First-principles data

r2SCAN-D4//ωB97X-D3(BJ) predicts that gaseous PtOBr2 (name: dibromooxoplatinum) (remark: not checked against measurements; a ground state's spin is unsure) has an adiabatic ionization potential of 9.15 eV, a vertical electron affinity (VEA) of 3.21 eV and an adiabatic electron affinity E_ea of 3.41 eV.
r2SCAN-D4//ωB97X-D3(BJ) gives gaseous n-C3F7I (name: heptafluoro-1-iodopropane) an adiabatic ionization potential of 9.90 eV.
ωB97M-V//ωB97X-D3(BJ) predicts that gaseous GaMeCl2 (name: dichloro(methyl)gallium) (remark: not checked against measurements) has an adiabatic ionization potential of 10.31 eV, an adiabatic electron affinity E_ea of 1.13 eV and an anion vertical detachment energy of 2.34 eV.
CCSD(T)//ωB97X-D3(BJ) predicts that gaseous OPh (name: phenoxyl radical) has an adiabatic ionization potential of 8.53 eV and an adiabatic electron affinity E_ea of 2.28 eV.
B2GP-PLYP-D3(BJ)//ωB97X-D3(BJ) gives gaseous TiCl4(PH3) (name: tetrachloro(phosphine)titanium) (remark: not checked against measurements; DFT may falsely share the charge between the ion's pieces) an adiabatic ionization energy (AIE) with the cation as a loose complex of fragments of 9.30 eV.
B2GP-PLYP-D3(BJ)//ωB97X-D3(BJ) predicts that gaseous IrOF (name: fluorooxoiridium) (remark: not checked against measurements; spin-contaminated) has an adiabatic ionization potential of 10.81 eV.
r2SCAN-D4//ωB97X-D3(BJ) gives gaseous SeH(OEt) (name: ethoxohydridoselenium) (remark: not checked against measurements; the ion is at best metastable) an adiabatic ionization potential of 8.34 eV.
B2GP-PLYP-D3(BJ)//ωB97X-D3(BJ) gives gaseous O3 (name: ozone) (remark: not checked against measurements; DFT may falsely share the charge between the ion's pieces) an adiabatic ionization energy (the cation is much stretched) of 11.94 eV.
ωB97M-V//ωB97X-D3(BJ) gives gaseous C6HF4 (SMILES Fc1[c]c(F)c(F)cc1F) (remark: not checked against measurements; a ground state's spin is unsure; spin-contaminated) an adiabatic ionization potential of 9.35 eV.
B2GP-PLYP-D3(BJ)//ωB97X-D3(BJ) predicts that gaseous GeS2 (name: germanium disulfide) (remark: not checked against measurements) has an adiabatic ionization potential of 9.97 eV, a vertical electron affinity (VEA) of 0.61 eV, an adiabatic electron affinity E_ea of 1.94 eV and an anion vertical detachment energy of 2.76 eV.
r2SCAN-D4//ωB97X-D3(BJ) gives gaseous InCl3(PH3) (name: trichloro(phosphine)indium) (remark: not checked against measurements; DFT may falsely share the charge between the ion's pieces) an adiabatic ionization energy (AIE) with the cation as a loose complex of fragments of 9.46 eV.
CCSD(T)//ωB97X-D3(BJ) gives gaseous SiClBrI2 (name: bromochlorodiiodosilane) (remark: not checked against measurements) an adiabatic ionization energy (rearranged cation) of 9.42 eV, a vertical electron affinity (VEA) of 0.31 eV, an adiabatic electron affinity E_ea of 1.53 eV and an anion vertical detachment energy of 2.62 eV.